Computed values

formula & case & method & remark & nuclear quadrupole coupling constant C_Q of ⁷¹Ga [MHz] \\
\hline
InGaZnO$_4$ (amorphous) & Ga atom (bonded to 4 O; 3.87 Å from the defect) at interstitial H (charge -1; as a hydroxyl; nearest metals Zn at 2.2 Å, Zn at 2.3 Å, Ga at 2.4 Å, In at 2.7 Å and In at 3.0 Å) & LAK on r2SCAN geometries & such values missed their lab check; a learned potential made the glass; it may ionize in a larger cell; metals trap two of the electrons, and in HSE06 such forms are almost never as stable as charge +1; includes a lasting rearrangement of the glass & 14.0 \\